Calculated properties

Task: estimate the r²SCAN result for wurtzite AlN with B on 8.33% of the cation sites ((0001) film at -3% biaxial strain, one quasi-random Al44B4N48 cell, uniform polarization reversal through the layered hexagonal structure) (remark: the same calculation in r2SCAN+rVV10 missed its lab check; real films switch at far lower fields).
Answer: intrinsic coercive field from the path's steepest slope (forward) 52.2 MV/cm and intrinsic coercive field from the path's steepest slope (backward) 53.0 MV/cm